Relaxed structures from a DFT study of the reaction Ga(C2H5)3(g) → Ga(C2H5)2* + C2H5* (dissociative adsorption; Ga(C2H5)2 goes to the As atom and C2H5 to the Ga atom) at two bonded surface atoms (bare Ga and bare As) on clean GaAs(111)A-2×2

They can include metastable forms and reference structures, such as a clean host or a free molecule. Learned potentials proposed many of the starting structures, and made any amorphous part.

A slab (As48C6Ga46H24), relaxed in r2SCAN+rVV10 with the first 33 atoms held:
124
Lattice="13.834 0 0 6.917 11.9806 0 0 0 30" pbc="T T F"
H 6.917 0 6
H 3.458 1.997 6
H 10.375 1.997 6
H 13.834 3.994 6
H 3.459 5.99 6
H 10.376 5.99 6
H 6.917 7.987 6
H 10.376 9.984 6
H 17.293 9.984 6
As 0 0 7.53
As 6.917 0 7.53
As 3.458 1.997 7.53
As 10.375 1.997 7.53
As 6.917 3.994 7.53
As 13.834 3.994 7.53
As 3.459 5.99 7.53
As 10.376 5.99 7.53
As 6.917 7.987 7.53
As 13.834 7.987 7.53
As 10.376 9.984 7.53
As 17.293 9.984 7.53
Ga 2.306 0 8.345
Ga 9.223 0 8.345
Ga 5.764 1.997 8.345
Ga 12.681 1.997 8.345
Ga 2.306 3.994 8.345
Ga 9.223 3.994 8.345
Ga 5.764 5.99 8.345
Ga 12.681 5.99 8.345
Ga 9.223 7.987 8.345
Ga 16.14 7.987 8.345
Ga 5.764 9.984 8.345
Ga 12.681 9.984 8.345
As 2.358 0.001 10.792
As 9.221 0.001 10.766
As 5.737 1.951 10.795
As 12.654 2.045 10.795
As 2.306 3.997 10.765
As 9.279 3.995 10.796
As 12.652 5.941 10.799
As 5.739 6.037 10.794
As 9.224 7.987 10.765
As 16.194 7.986 10.794
As 19.57 9.938 10.795
As 12.654 10.031 10.792
Ga 11.545 0.002 11.561
Ga 1.145 1.984 11.562
Ga 8.062 2.016 11.564
Ga 4.631 3.995 11.564
Ga 8.061 5.975 11.565
Ga 14.976 6.007 11.567
Ga 11.549 7.988 11.564
Ga 8.062 9.998 11.56
Ga 14.978 9.965 11.561
Ga 4.609 0 11.716
Ga 11.527 3.989 11.733
Ga 4.612 7.986 11.72
As 1.163 2.015 14.013
As 8.07 1.984 14.018
As 4.597 3.996 14.017
As 8.081 6.006 14.018
As 14.992 5.977 14.02
As 11.516 7.988 14.016
As 8.08 9.967 14.01
As 14.995 9.996 14.011
As 18.434 11.974 14.014
As 4.612 7.983 14.137
As 11.52 11.979 14.131
As 11.523 3.985 14.158
Ga 0.009 -0.001 14.78
Ga 6.917 3.999 14.797
Ga 13.835 7.989 14.799
Ga 3.448 2.019 14.924
Ga 10.354 1.954 14.923
Ga 13.86 3.993 14.934
Ga 3.445 5.969 14.928
Ga 10.368 6.016 14.929
Ga 6.942 7.988 14.926
Ga 10.362 9.961 14.928
Ga 17.282 9.999 14.919
Ga 13.847 11.977 14.909
As 0.012 0.006 17.26
As 6.914 4.006 17.289
As 13.839 8.001 17.3
Ga 2.49 0.013 17.44
As 7.214 0.011 17.382
Ga 5.681 1.85 17.439
As 10.246 1.784 17.436
As 3.319 2.261 17.412
As 14.142 4.012 17.419
As 17.147 5.754 17.417
Ga 5.677 6.157 17.447
As 10.241 6.276 17.403
As 7.217 7.996 17.414
Ga 16.32 8.003 17.443
As 10.234 9.746 17.419
Ga 5.687 9.84 17.444
Ga 12.599 10.149 17.441
As 17.157 10.249 17.4
Ga 12.624 2.157 17.462
Ga 9.397 4.036 17.481
Ga 12.599 5.846 17.453
H 18.811 11.665 19.674
H 8.789 4.191 19.847
H 11.386 3.843 19.883
H 15.56 10.909 19.936
H 7.838 1.352 20.029
H 13.434 1.761 20.027
Ga 10.341 1.547 20.455
C 11.883 0.305 20.576
C 10.705 3.494 20.669
C 9.445 4.353 20.717
H 0.239 0.294 20.753
C 8.496 0.924 20.794
C 13.23 0.994 20.786
H 9.653 5.427 20.75
C 15.243 11.388 20.866
H 14.204 11.092 21.048
H 18.599 11.59 21.399
H 11.269 3.611 21.603
H 8.825 4.104 21.582
H 8.182 1.388 21.738
H 13.268 1.51 21.748
H 15.847 10.957 21.668

A slab (As48C6Ga46H24), relaxed in r2SCAN+rVV10 with the first 33 atoms held:
124
Lattice="13.834 0 0 6.917 11.9806 0 0 0 30" pbc="T T F"
H 6.917 0 6
H 3.458 1.997 6
H 10.375 1.997 6
H 13.834 3.994 6
H 3.459 5.99 6
H 10.376 5.99 6
H 6.917 7.987 6
H 10.376 9.984 6
H 17.293 9.984 6
As 0 0 7.53
As 6.917 0 7.53
As 3.458 1.997 7.53
As 10.375 1.997 7.53
As 6.917 3.994 7.53
As 13.834 3.994 7.53
As 3.459 5.99 7.53
As 10.376 5.99 7.53
As 6.917 7.987 7.53
As 13.834 7.987 7.53
As 10.376 9.984 7.53
As 17.293 9.984 7.53
Ga 2.306 0 8.345
Ga 9.223 0 8.345
Ga 5.764 1.997 8.345
Ga 12.681 1.997 8.345
Ga 2.306 3.994 8.345
Ga 9.223 3.994 8.345
Ga 5.764 5.99 8.345
Ga 12.681 5.99 8.345
Ga 9.223 7.987 8.345
Ga 16.14 7.987 8.345
Ga 5.764 9.984 8.345
Ga 12.681 9.984 8.345
As 2.36 0.001 10.794
As 9.223 0.001 10.766
As 5.736 1.95 10.794
As 12.654 2.046 10.796
As 9.277 3.995 10.795
As 16.138 3.995 10.765
As 12.651 5.942 10.797
As 5.739 6.036 10.793
As 9.222 7.99 10.767
As 16.195 7.989 10.791
As 5.737 9.938 10.795
As 12.652 10.029 10.793
Ga 11.549 0.002 11.563
Ga 1.144 1.98 11.564
Ga 8.06 2.014 11.561
Ga 4.628 3.994 11.561
Ga 8.063 5.977 11.565
Ga 14.977 6.01 11.56
Ga 11.546 7.986 11.567
Ga 8.06 10.003 11.568
Ga 14.975 9.967 11.558
Ga 4.611 -0.001 11.721
Ga 11.526 3.992 11.73
Ga 4.614 7.985 11.718
As 1.162 2.013 14.016
As 8.066 1.985 14.014
As 4.593 3.993 14.012
As 8.08 6.009 14.018
As 14.995 5.982 14.009
As 11.51 7.984 14.021
As 8.076 9.975 14.022
As 14.992 9.996 14.007
As 18.435 11.973 14.017
As 4.614 7.982 14.133
As 11.526 11.979 14.138
As 11.527 3.992 14.153
Ga 0.004 0.007 14.807
Ga 6.913 4.003 14.789
Ga 13.833 7.988 14.794
Ga 3.448 2.018 14.928
Ga 10.353 1.963 14.899
Ga 13.866 4 14.922
Ga 3.445 5.968 14.922
Ga 10.361 6.012 14.943
Ga 6.941 7.991 14.93
Ga 10.363 9.962 14.928
Ga 17.277 9.994 14.912
Ga 13.856 11.975 14.919
As 0.005 0.006 17.302
As 6.91 4.004 17.272
As 13.835 7.995 17.293
Ga 2.488 0.003 17.45
As 7.215 0.007 17.401
As 10.248 1.764 17.405
Ga 5.679 1.851 17.444
As 3.316 2.253 17.416
As 14.151 4.015 17.392
As 17.148 5.744 17.41
Ga 12.601 5.84 17.445
Ga 5.676 6.154 17.441
As 10.238 6.251 17.432
As 7.21 7.997 17.419
Ga 16.316 7.991 17.434
As 10.236 9.737 17.417
Ga 19.506 9.836 17.449
Ga 12.599 10.145 17.44
As 17.143 10.238 17.385
Ga 12.621 2.171 17.478
Ga 9.387 4.009 17.478
H 7.147 1.953 19.832
H 18.869 11.458 19.83
H 8.666 4.047 19.939
H 12.134 3.755 19.967
H 16.307 11.611 20.012
H 12.843 2.144 20.061
Ga 10.256 2 20.342
C 12.073 2.799 20.496
C 10.07 0.074 20.747
C 8.714 3.217 20.659
C 7.366 2.507 20.75
C 18.322 11.314 20.768
H 6.534 3.195 20.929
H 18.205 10.235 20.913
H 7.364 1.77 21.557
H 8.943 3.715 21.61
H 18.975 11.68 21.565
H 16.482 11.96 21.716
C 12.391 3.008 21.984
H 13.389 3.43 22.138
H 11.676 3.692 22.447
H 12.347 2.069 22.542

A slab (As48C6Ga46H24), relaxed in r2SCAN+rVV10 with the first 33 atoms held:
124
Lattice="13.834 0 0 6.917 11.9806 0 0 0 30" pbc="T T F"
H 6.917 0 6
H 3.458 1.997 6
H 10.375 1.997 6
H 13.834 3.994 6
H 3.459 5.99 6
H 10.376 5.99 6
H 6.917 7.987 6
H 10.376 9.984 6
H 17.293 9.984 6
As 0 0 7.53
As 6.917 0 7.53
As 3.458 1.997 7.53
As 10.375 1.997 7.53
As 6.917 3.994 7.53
As 13.834 3.994 7.53
As 3.459 5.99 7.53
As 10.376 5.99 7.53
As 6.917 7.987 7.53
As 13.834 7.987 7.53
As 10.376 9.984 7.53
As 17.293 9.984 7.53
Ga 2.306 0 8.345
Ga 9.223 0 8.345
Ga 5.764 1.997 8.345
Ga 12.681 1.997 8.345
Ga 2.306 3.994 8.345
Ga 9.223 3.994 8.345
Ga 5.764 5.99 8.345
Ga 12.681 5.99 8.345
Ga 9.223 7.987 8.345
Ga 16.14 7.987 8.345
Ga 5.764 9.984 8.345
Ga 12.681 9.984 8.345
As 2.36 0.002 10.795
As 9.223 0.001 10.766
As 5.736 1.95 10.794
As 12.655 2.046 10.795
As 9.278 3.995 10.796
As 16.138 3.996 10.765
As 12.651 5.941 10.798
As 5.74 6.035 10.792
As 9.223 7.99 10.767
As 16.195 7.99 10.792
As 5.739 9.937 10.794
As 12.651 10.029 10.793
Ga 11.55 0.001 11.559
Ga 1.144 1.981 11.565
Ga 8.06 2.014 11.56
Ga 4.628 3.993 11.561
Ga 8.063 5.977 11.565
Ga 14.977 6.011 11.56
Ga 11.546 7.985 11.568
Ga 8.061 10.003 11.567
Ga 14.974 9.969 11.558
Ga 4.612 -0.001 11.723
Ga 11.526 3.991 11.734
Ga 4.614 7.984 11.714
As 8.066 1.986 14.014
As 14.995 2.014 14.017
As 4.593 3.993 14.011
As 8.081 6.01 14.019
As 14.994 5.983 14.01
As 11.511 7.983 14.022
As 8.078 9.976 14.022
As 14.991 9.999 14.008
As 18.437 11.969 14.011
As 4.617 7.978 14.129
As 11.528 11.978 14.141
As 11.526 3.986 14.158
Ga 0.005 0.007 14.806
Ga 6.912 4.004 14.79
Ga 13.834 7.991 14.795
Ga 6.942 0 14.927
Ga 3.448 2.017 14.925
Ga 10.352 1.953 14.899
Ga 13.866 4.002 14.926
Ga 3.445 5.968 14.922
Ga 10.362 6.009 14.942
Ga 6.943 7.992 14.929
Ga 10.365 9.961 14.931
Ga 17.28 9.99 14.9
As 0.007 0.009 17.302
As 6.909 4.011 17.276
As 13.837 8.001 17.294
Ga 2.49 0.007 17.449
As 7.221 0.019 17.415
As 10.261 1.78 17.403
Ga 5.679 1.855 17.443
As 3.316 2.257 17.412
As 14.157 4.025 17.398
Ga 12.601 5.846 17.448
As 17.151 5.75 17.411
Ga 5.678 6.163 17.439
As 10.237 6.258 17.431
As 7.213 8.004 17.418
Ga 16.319 7.997 17.43
As 10.242 9.742 17.419
Ga 19.506 9.841 17.446
Ga 12.605 10.154 17.446
As 17.145 10.243 17.367
Ga 12.634 2.177 17.49
Ga 9.381 4.017 17.483
H 12.013 3.482 19.948
H 18.86 11.194 19.94
H 12.724 1.863 19.995
H 7.741 2.513 19.96
H 16.272 11.305 19.979
H 8.8 3.907 20.095
Ga 10.161 1.71 20.3
C 11.977 2.52 20.47
C 8.594 2.912 20.517
C 16.912 11.768 20.736
C 18.251 11.04 20.838
H 18.135 9.958 20.97
H 18.846 11.406 21.678
H 16.362 11.683 21.68
C 12.372 2.72 21.939
C 8.226 3.065 21.998
H 13.382 3.127 22.046
H 7.357 3.714 22.144
H 7.986 2.098 22.447
H 11.691 3.413 22.438
H 12.342 1.78 22.495
H 9.047 3.494 22.577
